DFT results

According to r2SCAN, ScTa2NbC4 in P2/m has a magnitude of e²qQ/h at the Nb site of 19.8 MHz and a highest NQR transition frequency for Nb of 3.27 MHz. At the HSE06 level, C$_{14}$H$_{15}$N$_{3}$S in P-1, no. 2 shows a calculated E$_{g}$ of 3.55 eV. According to r2SCAN, PuZn$_{3}$P$_{3}$ in Cmcm, no. 63 has an occupied P 3p band center relative to the valence band maximum of -3.22 eV. According to r2SCAN+rVV10, Tl3USb3S8 in R-3m has a valence-band separation E$_{v1}$ − E$_{v2}$ within the VBM spin channel of 0.00 eV.